First-principles data

Pd by GGA-PBEsol → electronic density of states near the Fermi level (within about 0.2 eV) 2.153 states/eV per atom, average band velocity magnitude at E<sub>F</sub> 2.942 10⁵ m/s
CrPAs (C2/m), +1.5% shear strain between [010] and [001] by GGA-PBEsol → electronic density of states near the Fermi level (within about 0.2 eV) 0.265 states/eV per atom, strain energy per atom 0.854 meV per atom, shear stress 1.367 GPa
NbSTe (R3m) by r2SCAN meta-GGA → electronic density of states near the Fermi level (within about 0.2 eV) 1.077 states/eV per atom, average band velocity magnitude at E<sub>F</sub> 1.799 10⁵ m/s
ordered PbHf<sub>0.5</sub>Zr<sub>0.5</sub>O<sub>3</sub> (R3m), under uniaxial strain of +1% in the [11-20] direction by GGA-PBEsol → volume per atom 14 A^3/atom
Sb<sub>2</sub>GaPAs<sub>2</sub> (Imm2) by PBE+D3(BJ) → heat of formation 0.2 eV/atom
perovskite BaSnO<sub>3</sub>, lattice fixed to that of PbSnO<sub>3</sub> by r2SCAN meta-GGA → computed band-gap energy 2.1 eV [measured: unstrained BaSnO3 (perovskite, Pm-3m): band gap = 3.1 eV]
Ge<sub>2</sub>ZrO<sub>6</sub> (Immm) by mBJ → hole conductivity effective mass (directional harmonic mean) 1.621 m₀
Pb2SSe (R-3m) by GGA-PBE → heat of formation -0.6 eV/atom
Ca<sub>2</sub>NiF<sub>6</sub> (Cmce) by PBE+U → total magnetic moment per atom 0.2 μ_B/atom
CsLaAl2Ge2 (Pmm2) by GGA-PBEsol → electronic density of states near the Fermi level (within about 0.2 eV) 0.603 states/eV per atom
Cr<sub>2</sub>BiBr<sub>2</sub>I (Pmm2) by DFT-LDA (remark: without LO-TO splitting) → highest phonon wavenumber at q = 0 (without LO–TO splitting) 262 cm^-1
WHfS<sub>3</sub>Se (P3m1), lattice fixed to that of WTiS<sub>3</sub>Se by GGA-PBE → electronic density of states near the Fermi level (within about 0.2 eV) 0.230 states/eV per atom
Mn<sub>3</sub>Co<sub>6</sub>Ga<sub>2</sub>Sn (P-3m1) by DFT-LDA → total magnetic moment per atom 1.1 μ_B/atom
theta-CuGa<sub>2</sub> (P4/mmm) by vdW-DF-cx (remark: without LO-TO splitting) → highest phonon wavenumber at q = 0 (without LO–TO splitting) 237 cm^-1
Co<sub>2</sub>Ge (Pnma), (010) in-plane biaxial strain of +2% by PET-OMat-S (machine-learned potential) → volume per atom 12 A^3/atom
Nb6AsP5 (Imm2) by GGA-PBE → electronic density of states near the Fermi level (within about 0.4 eV) 0.280 states/eV per atom
ordered AlP<sub>0.5</sub>As<sub>0.5</sub> (P-4m2), +3% shear deformation between [001] and [110] by GGA-PBE → ⟨d<sub>NN</sub>⟩ 2.415 Å, d<sub>min</sub>(As–first shell) 2.453 Å, maximum distance from As to its first-shell neighbors 2.475 Å
Eu2Ru2Al (Cmce) by PBE+U → cell length a 5.183 Å, unit-cell edge length b 11.07 Å, unit cell dimension c 7.967 Å
BaCaZr2O6 (Cmcm) by GGA-PBE → hole conductivity effective mass (directional harmonic mean) 2.365 m₀
PtNi<sub>3</sub>Si<sub>4</sub> (P4/mmm) by GGA-PBE → volume per atom 12 A^3/atom
LiIrSc2 (Fm-3m) by SevenNet-0 (machine-learned potential) → lowest zone-center optical phonon frequency (negative if imaginary) 73.43 cm^-1
AlBNP (P-6m2), (0001) in-plane biaxial strain of -0.8% by HSE06@PBE → computed E<sub>g</sub>^dir 1.512 eV
CoNiGeSi (Pmm2) by AM05 → electronic density of states near the Fermi level (within about 0.2 eV) 0.522 states/eV per atom, average band velocity magnitude at E<sub>F</sub> 3.137 10⁵ m/s
GaAlAsSb (P3m1), at 1 GPa by GGA-PBE (remark: without LO-TO splitting) → highest phonon wavenumber at q = 0 (without LO–TO splitting) 318 cm^-1
YSc2GaN4 (P4mm) by GGA-PBE → volume per atom 12 A^3/atom
Se (Pmma), (010) in-plane biaxial strain of -0.75% by PET-OMat-S (machine-learned potential) (remark: doubtful: it relaxed to a cell whose proportions differ from the given one's by over 8%) → strain energy per atom 0.266 meV per atom, mean in-plane stress (negative in compression) -0.217 GPa
HgF (I4/mmm) by DFT-LDA → computed E<sub>g</sub>^dir 2.341 eV
SrZn2CO (P3m1) by GGA-PBEsol → volume per atom 14 A^3/atom
Ge<sub>3</sub>Hf<sub>3</sub>N<sub>8</sub> (R-3m) by SevenNet-l3i5 (machine-learned potential) → volume per atom 12 A^3/atom
Cu<sub>3</sub>Pd<sub>5</sub> (I4/mmm) by EAM (force field) → volume per atom 14 A^3/atom
cubic antiperovskite Na<sub>3</sub>OBr by PBE+D3 → volume per atom 19 A^3/atom
GaN by GGA-PBEsol → Debye temperature Θ<sub>D</sub> from the average sound velocity 618.6 K [measured: Debye temperature = 600 K (298 K)]